Computed values

We ran r2SCAN+rVV10 shifted to the HSE06 gap on monoclinic C8H7KO2S (P21/c, monoclinic) and found that its b-axis refractive index at 589 nm is 1.76, its refractive index at 589 nm at 27° to the c axis is 1.82 and its index of refraction at 37° to the a-axis for a wavelength of 589 nm is 1.91.
We ran r2SCAN shifted to the HSE06 gap on BaSr2(AsO4)2 (R-3m) and found that its n(E ⊥ c) at 589 nm is 1.79 and its refractive index along the c axis at 589 nm is 1.81.
When tetragonal K2CaSnS4 (I-42m, tetragonal) is calculated with r2SCAN+rVV10 shifted to the HSE06 gap, the n(E ⊥ c) at 589 nm is 2.18 and the refractive index along the c axis at 589 nm is 2.27.
When orthorhombic RbCdPuTe3 (Cmcm, orthorhombic) is calculated with r2SCAN+rVV10 shifted to the HSE06 gap, the refractive index at 589 nm for light polarized along a is 2.90, the b-axis refractive index at 589 nm is 2.52 and the refractive index along the c axis at 589 nm is 2.82.
When KHg(SCN)3 (P21/m) is calculated with r2SCAN shifted to the HSE06 gap, the b-axis refractive index at 589 nm is 1.74, the n(589 nm) for E ⊥ bc is 2.09 and the refractive index along the c axis at 589 nm is 2.19. As measured, KHg(SCN)3 (phase not stated) has a refractive index of 1.73 (at 589 nm, least principal value) and a refractive index of 1.88 (at 589 nm, greatest principal value).
When RbKSn2Bi2 (P3m1) is calculated with r2SCAN shifted to the HSE06 gap + spin-orbit coupling, the n(E ⊥ c) at 589 nm is 4.17 and the refractive index along the c axis at 589 nm is 3.02.
When CuNi2TeO6 (P1) is calculated with r2SCAN+U shifted to the HSE06 gap, the n (λ = 589 nm, E at 62° to b) is 2.09, the refractive index at 589 nm at 6° to the c axis is 2.17 and the index of refraction at 27° to the a-axis for a wavelength of 589 nm is 2.21.
When monoclinic C7H8BiBr3Te (P21/c, monoclinic) is calculated with r2SCAN+rVV10 shifted to the HSE06 gap, the index of refraction at 46° to the a-axis for a wavelength of 589 nm is 2.17, the b-axis refractive index at 589 nm is 2.20 and the refractive index at 589 nm at 35° to the c axis is 2.33.